| formula | symmetry | case | theory | remark | surface energy per unit area [J m-2] |
|---|---|---|---|---|---|
| Nb2N3(013) slab | Pnma | - | r2SCAN meta-GGA | - | 1.52 |
| Tm2Ni2In | Cmmm | (061) surface, no spin | r2SCAN meta-GGA | - | 1.40 |
| Ta2Cu(001) slab | I4/mmm | - | r2SCAN meta-GGA | - | 2.41 |
| TaSb3O8(010) slab | Pc | - | r2SCAN meta-GGA | - | 0.83 |
| Pt5InSi(001) slab | P4/mmm | - | r2SCAN meta-GGA | - | 1.69 |
| Nb5W4(100) slab | I4/mmm | - | r2SCAN meta-GGA | - | 3.13 |
| Rh2InTe(010) slab | P21/c | - | r2SCAN meta-GGA | - | 0.99 |
| Th2Al2C3(021) slab | Pnnm | - | r2SCAN meta-GGA | - | 1.53 |
| PbSn3(103) slab | P-4m2 | - | r2SCAN meta-GGA | perhaps lowered by a distortion | 0.54 |
| Hf4SnN3(10-11) slab | P63/mmc | - | r2SCAN meta-GGA | - | 1.78 |
| C14 TiMn2(11-20) slab | - | - | r2SCAN meta-GGA | - | 2.05 |
| Ta5Si3B(0001) slab | P63/mcm | - | r2SCAN meta-GGA | - | 2.57 |